Simulation summary

Rh substituting for Sc (Rh_Sc) in cubic Sc2O3 (Ia-3) (Wyckoff 8a site, 6-fold coordinated by O, mean neighbour distance 2.12 Å) was studied in r2SCAN with HSE06 band edges (remark: less sure for a partly filled d or f shell; the host's gap may be too narrow), where its transition level above valence band (+2/+1) equals 1.08 eV, its transition level below conduction band (+2/+1) equals 4.61 eV, its transition level above valence band (+1/0) equals 1.81 eV, its transition level below conduction band (+1/0) equals 3.89 eV, its transition level above valence band (0/-1) equals 4.10 eV and its transition level below conduction band (0/-1) equals 1.59 eV.

Interstitial Ga in zinc-blende GaP (F-43m) (net spin 0 μB at charge +3 and 1 μB at charge +2) was studied in HISS (remark: this method missed its lab check), where its transition level above valence band (+3/+2) equals 0.46 eV and its transition level below conduction band (+3/+2) equals 2.08 eV.

Within DD-RSH-CAM, C on N's site in Al7BN8 (Cm) (an ordered alloy, on the 2a site with 1 B + 3 Al neighbours at a mean 1.83 Å) (remark: an unsure finite-size correction; this method missed its lab check) is found to have a transition level above valence band (+5/+3) of 1.12 eV and a transition level below conduction band (+5/+3) of 4.78 eV.

Ba substituting for Si (Ba_Si) in ZrSiO4 (I41/amd) was studied in HSE06 (remark: the host's gap may be too narrow), where its transition level above valence band (+3/+1) equals 1.03 eV, its transition level below conduction band (+3/+1) equals 5.43 eV, its transition level above valence band (+1/0) equals 1.46 eV, its transition level below conduction band (+1/0) equals 5.00 eV, its transition level above valence band (0/-2) equals 2.97 eV and its transition level below conduction band (0/-2) equals 3.48 eV.

Rh on C's site in C (Fd-3m) (net spin 1 μB at charge 0 and 0 μB at charge -1) was studied in HISS (remark: the spin is unsure; this method missed its lab check), where its transition level above valence band (0/-1) equals 4.59 eV and its transition level below conduction band (0/-1) equals 1.43 eV.

Within DD-r2SCAN, Zn on Ga's site next to a vacancy of As in zinc-blende GaAs (F-43m) (in its lowest form at each charge) is found to have a transition level above valence band (+2/0) of 0.25 eV, a pressure coefficient of the transition level's height above the valence band (+2/0) of -92 meV/GPa and a pressure coefficient of the transition level's depth below the conduction band (+2/0) of 206 meV/GPa.

Within r2SCAN+rVV10, O adatom on free-standing monolayer SnO (remark: the adatom has sunk in, nearly as a split interstitial; one charge is never the lowest in HSE06 (negative U); such values missed their lab check) is found to have a transition level above valence band (0/-1) of 2.40 eV, a transition level below conduction band (0/-1) of 1.02 eV and a transition level relative to the vacuum level (0/-1) of -3.46 eV.

Within HSE06, S substituting for O (S_O) in ordered Hf0.5Zr0.5O2 (Pc) (on the O sublattice with 2 Hf and 2 Zr neighbours, average bond length 2.19 Å, total magnetization 0 μB for q = +4 and 1 μB for q = +3, in a metastable structure at q = +3) (remark: it has rearranged away from the named sites; one charge is never the lowest (negative U)) is found to have a transition level above valence band (+4/+3) of 2.90 eV and a transition level below conduction band (+4/+3) of 2.72 eV.

A H interstitial adjacent to an O vacancy defect (H_i–Vac_O) in monoclinic HfO2 (P21/c) (on O bonded to 3 Hf at 2.08 Å on average, magnetization 1 μB per cell at charge 0 and 0 μB per cell at charge -1, not the lowest-energy form at charge -1) was studied in HISS (remark: one charge is never the lowest (negative U); this method missed its lab check), where its transition level above valence band (0/-1) equals 5.89 eV and its transition level below conduction band (0/-1) equals 0.68 eV.

A Co interstitial adjacent to a substitutional C atom (Co_i–C_Si) in Si (spin magnetic moments of 2 and 1 μB in charge states +1 and 0, respectively) was studied in HSE06 (remark: the pair isn't bound at some charges), where its transition level above valence band (+1/0) equals 0.55 eV and its transition level below conduction band (+1/0) equals 0.59 eV.

Mg on Si's site next to Si on N's site in β-Si3N4 (P63/m) (in its lowest form at each charge) was studied in HSE06 (remark: not checked against measurements), where its transition level above valence band (+1/0) equals 3.05 eV, its pressure coefficient of the transition level's height above the valence band (+1/0) equals 27 meV/GPa and its pressure coefficient of the transition level's depth below the conduction band (+1/0) equals -14 meV/GPa.

an adsorbed nickel atom on freestanding single-layer MoS2 (2H phase) under a biaxial tensile strain of 2% was studied in r2SCAN+rVV10 (remark: such values missed their lab check), where its transition level above valence band (+1/0) equals -0.13 eV, its transition level below conduction band (+1/0) equals 1.43 eV and its transition level relative to the vacuum level (+1/0) equals -6.15 eV.

B substituting for P (B_P) in ordered In0.25Al0.75P (P-43m) (ordered phase of the alloy) was studied in DD-RSH-CAM (remark: a charge may not be stable), where its transition level above valence band (+4/+1) equals 0.06 eV and its transition level below conduction band (+4/+1) equals 2.49 eV.

Within HSE06, a Sb vacancy defect (Vac_Sb) in GaSb (spin magnetic moments of 1 and 0 μB in charge states 0 and -1, respectively) (remark: one charge is never the lowest (negative U); the same atoms are lower as another defect) is found to have a transition level above valence band (0/-1) of 0.34 eV and a transition level below conduction band (0/-1) of 0.43 eV.

Within rev-vdW-DF2, Fe on Zr's site in free-standing monolayer 1T-ZrSe2 (remark: such values missed their lab check) is found to have a transition level above valence band (-1/-2) of 0.66 eV, a transition level below conduction band (-1/-2) of -0.21 eV and a transition level relative to the vacuum level (-1/-2) of -5.10 eV.

A N interstitial (N_i) in bixbyite In2O3 (Ia-3) (spin state with total moment 1 μB for defect charge +4 and 0 μB for defect charge +3, metastable form of the defect at charge +3) was studied in HISS (remark: the same atoms are lower as another defect; the host itself traps this carrier about as well; this method missed its lab check), where its transition level above valence band (+4/+3) equals 0.90 eV and its transition level below conduction band (+4/+3) equals 2.65 eV.

Within DD-r2SCAN, a Zn vacancy defect adjacent to N substituting for O (Vac_Zn–N_O) in ZnO (spin magnetic moments of 1 and 2 μB in charge states +2 and +1, respectively) (remark: one charge is never the lowest (negative U); the same atoms are lower as another defect; it has rearranged away from the named sites) is found to have a transition level above valence band (+2/+1) of 1.74 eV and a transition level below conduction band (+2/+1) of 1.61 eV.

Within rev-vdW-DF2, F_Se point defect in unsupported puckered 2D SnSe (remark: its spin or shape changed in this method; such values missed their lab check) is found to have a transition level above valence band (+1/-1) of 0.75 eV, a transition level below conduction band (+1/-1) of 0.26 eV and a transition level relative to the vacuum level (+1/-1) of -3.78 eV.

Within r2SCAN with HSE06 band edges, Nb on Mg's site in rutile MgF2 (P42/mnm) (remark: less sure for a partly filled d or f shell; the host's gap may be too narrow) is found to have a transition level above valence band (+1/0) of 6.44 eV and a transition level below conduction band (+1/0) of 3.03 eV.

Within dielectric-dependent range-separated hybrid r2SCAN, a single B atom adsorbed on a suspended 2H-MoSe2 monolayer (remark: the same atoms are lower as another defect; such values missed their lab check) is found to have a transition level above valence band (+2/+1) of -0.16 eV, a transition level below conduction band (+2/+1) of 2.59 eV, a transition level relative to the vacuum level (+2/+1) of -6.14 eV, a transition level above valence band (+1/0) of 1.17 eV, a transition level below conduction band (+1/0) of 1.27 eV and a transition level relative to the vacuum level (+1/0) of -4.82 eV.

Within r2SCAN+rVV10 on r2SCAN geometries, an extra Nb atom in hydrogenated amorphous silicon nitride (SiN:H) with 20% H (mean over cells' lowest sites) (remark: not checked against measurements; the glass is a bond-switching model) is found to have a transition level above valence band (+2/+1) of 0.85 eV and a transition level above valence band (+1/0) of 1.98 eV.

Within r2SCAN with HSE06 band edges, Mn substituting for Ti (Mn_Ti) in rhombohedral BaTiO3 (remark: less sure for a partly filled d or f shell; a charge may not be stable; the host's gap is unsure; this method missed its lab check) is found to have a transition level above valence band (-1/-2) of 2.50 eV and a transition level below conduction band (-1/-2) of 1.46 eV.

Within DD-RSH-CAM + a hydrogenic model with r2SCAN's band mass, Zn on Al's site in GaAlSb2 (P-4m2) (an ordered alloy) (remark: spin-orbit coupling matters here, and is left out; this method missed its lab check) is found to have a transition level above valence band (0/-1) of 0.02 eV and a transition level below conduction band (0/-1) of 1.14 eV.

Within r2SCAN, an additional nickel atom in the amorphous Zn2SiO4 matrix (averaged over the lowest-energy site in each cell) (remark: not checked against measurements; a learned potential made the glass; charge or spin leaves the guest in some cells) is found to have a transition level above valence band (+1/0) of 2.34 eV and a transition level above valence band (0/-1) of 2.84 eV.

Ge on Ga's site next to Li on Ga's site in wurtzite GaN (P63mc) (in its lowest form at each charge) was studied in HSE06 (remark: its two charges lie on unlike sites or axes; not checked against measurements), where its transition level above valence band (+1/0) equals 0.26 eV, its pressure coefficient of the transition level's height above the valence band (+1/0) equals -10 meV/GPa and its pressure coefficient of the transition level's depth below the conduction band (+1/0) equals 48 meV/GPa.

Within HSE06, a N vacancy defect adjacent to Ga substituting for Al (Vac_N–Ga_Al) in AlN (spin magnetic moments of 0 and 1 μB in charge states +1 and 0, respectively) is found to have a transition level above valence band (+1/0) of 4.07 eV and a transition level below conduction band (+1/0) of 1.53 eV.

Within HSE06, Ru substituting for Si (Ru_Si) in Si2CN4 (Aea2) (remark: less sure for a partly filled d or f shell; the host's gap may be too narrow) is found to have a transition level above valence band (+1/0) of 1.24 eV, a transition level below conduction band (+1/0) of 4.55 eV, a transition level above valence band (0/-1) of 2.70 eV and a transition level below conduction band (0/-1) of 3.08 eV.

substitutional defect Ti_Se in an unsupported InSe sheet one monolayer thick was studied in rev-vdW-DF2 (remark: the same atoms are lower as another defect; such values missed their lab check), where its transition level above valence band (0/-1) equals 1.59 eV, its transition level below conduction band (0/-1) equals -0.12 eV and its transition level relative to the vacuum level (0/-1) equals -4.57 eV.

Within DD-RSH-CAM, Si substituting for Se (Si_Se) in ordered GeSe0.75S0.25 (P-1) (chemically ordered alloy, 2i site, 3 Ge neighbors, mean bond length 2.57 Å) is found to have a transition level above valence band (+2/0) of 0.31 eV and a transition level below conduction band (+2/0) of 1.10 eV.

P on S's site in free-standing monolayer WS2 (2H) under 2% biaxial tension was studied in rev-vdW-DF2 (remark: such values missed their lab check), where its transition level above valence band (0/-1) equals 0.51 eV, its transition level below conduction band (0/-1) equals 0.94 eV and its transition level relative to the vacuum level (0/-1) equals -5.36 eV.

Within G₀W₀@r2SCAN + r2SCAN+rVV10 relaxation energies, Pb on Al's site in Al4Sb3As (P-43m) (an ordered alloy) (remark: spin-orbit coupling matters here, and is left out; a charge may not be stable; not converged with the cell's size; not checked against measurements) is found to have a transition level above valence band (0/-1) of 1.41 eV.

Within r2SCAN+rVV10 with HSE06 band edges, a Pd interstitial (Pd_i) in stibnite Sb2S3 (Pnma) (remark: a lower state may be missing; less sure for a partly filled d or f shell) is found to have a transition level above valence band (+4/+2) of 0.38 eV, a transition level below conduction band (+4/+2) of 1.44 eV, a transition level above valence band (+2/0) of 0.68 eV, a transition level below conduction band (+2/0) of 1.14 eV, a transition level above valence band (0/-2) of 1.21 eV and a transition level below conduction band (0/-2) of 0.62 eV.